HfN₄Zr₄(001) in I4/m / DFT (r2SCAN) (remark: on (001), C next to Zr, H to Hf and Zr) / r2SCAN final-state (FS) energy of CH₄ split into neighbouring adsorbates: -0.36 eV